First-principles data

AlAuSr2 (R3m, #160) by WC -> electronic DOS in a window of about ±0.2 eV centered on the Fermi energy 0.874 states/eV per atom, mean Fermi velocity ⟨vF⟩ 3.536 10⁵ m/s, GH 7.95 GPa, E_Hill 21.68 GPa, single-crystal elastic constant C11 63.63 GPa, single-crystal elastic constant C12 27.28 GPa
Ba2CP2Sc2 (I4/mmm, #139) by HISS -> electronic DOS in a window of about ±0.2 eV centered on the Fermi energy 0.053 states/eV per atom
BaMgAu2Zn (I-4m2) by DFT (PBEsol) -> electronic DOS in a window of about ±0.2 eV centered on the Fermi energy 0.431 states/eV per atom, GH 19.57 GPa, E_Hill 52.85 GPa, single-crystal elastic constant C11 78.08 GPa, single-crystal elastic constant C12 45.58 GPa, single-crystal elastic constant C13 50.71 GPa
Al2LaPt2 (P4/mmm, #123), constrained to the LaPt2Zn2 lattice by hybrid DFT (HSE06) -> electronic DOS in a window of about ±0.2 eV centered on the Fermi energy 0.511 states/eV per atom
CNTi3V (Imm2, #44) by HISS -> electronic DOS in a window of about ±0.2 eV centered on the Fermi energy 0.272 states/eV per atom
CLaSi2Ti2 (P4/mmm, #123) by hybrid DFT (HSE06) -> electronic DOS in a window of about ±0.2 eV centered on the Fermi energy 0.294 states/eV per atom
Ti2V3 (Fmmm, #69) by DFT (r2SCAN) -> electronic DOS in a window of about ±0.2 eV centered on the Fermi energy 1.605 states/eV per atom
Ir2Na (Fd-3m, #227) by optB88-vdW -> electronic DOS in a window of about ±0.2 eV centered on the Fermi energy 1.791 states/eV per atom
PdSb2Ti6 (P-62m, #189) by DFT (PBEsol) -> electronic DOS in a window of about ±0.2 eV centered on the Fermi energy 0.801 states/eV per atom, GH 63.99 GPa, E_Hill 165.5 GPa, single-crystal elastic constant C11 222.9 GPa, single-crystal elastic constant C12 109.4 GPa, single-crystal elastic constant C13 92.61 GPa
Co2SiTi (Fm-3m, #225) by DFT (r2SCAN) -> electronic DOS in a window of about ±0.2 eV centered on the Fermi energy 0.215 states/eV per atom, mean Fermi velocity ⟨vF⟩ 4.241 10⁵ m/s, DOS spin polarization near EF 100 %, max. atomic spin moment ms 1.163 μ_B
Ge (P2_1/m, #11) by DFT (LDA) -> electronic DOS in a window of about ±0.2 eV centered on the Fermi energy 0.029 states/eV per atom
IrPtSi (F-43m, #216) by LAK -> electronic DOS in a window of about ±0.2 eV centered on the Fermi energy 0.292 states/eV per atom, mean Fermi velocity ⟨vF⟩ 10.78 10⁵ m/s